Within PET-OMat-S (machine-learned potential), the lead chromium rhenium oxide Pb2CrReO6 in Fm-3m, No. 225 is found to have a volume of 12.7 Å³/atom. Within PET-OMat-S (machine-learned potential), the lutetium cobalt copper carbide LuCo3CuC in P6/mmm, No. 191 (-0.8% uniaxial deformation along [0001]) is found to have a volume of 11.9 Å³/atom. Within PBEsol, the scandium aluminum telluride Sc5AlTe4 in I4/m, No. 87 (at 0.5 gigapascals) is found to have a volume of 23.9 Å³/atom. intermetallic Ca3Cu4In2 in C2/m, No. 12 was studied in PBEsol, where its volume equals 21.1 Å³/atom. Within rev-vdW-DF2, GeSi6C3 in R3m, No. 160 is found to have a volume of 14.3 Å³/atom. the radium tin hydride RaSnH6 in R-3, No. 148 was studied in PET-MAD-S 1.6+D3(BJ) (machine-learned potential), where its volume equals 14.0 Å³/atom. ordered BiSb2O4Br0.5Cl0.5 in I4/mmm, No. 139 was studied in r2SCAN, where its volume equals 16.7 Å³/atom. Within MACE-MPA-0 (machine-learned potential), ordered Ge0.4Si0.6 in Imma, No. 74 (-1% (010) biaxial strain) is found to have a volume of 21.1 Å³/atom. intermetallic Ti5Ta in P-62m, No. 189 (+2.4% uniaxial deformation along [0001]) was studied in EAM (force field), where its volume equals 18.0 Å³/atom. ordered Ga2SiTe0.5Se0.5 in I-4, No. 82 (at 2 gigapascals) was studied in r2SCAN, where its volume equals 23.7 Å³/atom. Within PBEsol, intermetallic YbPt5 in Cm, No. 8 (-1% (001) biaxial strain) is found to have a volume of 16.7 Å³/atom. PdSiTe in Pca2_1, No. 29 (+2% (100) biaxial strain) was studied in r2SCAN, where its volume equals 20.8 Å³/atom.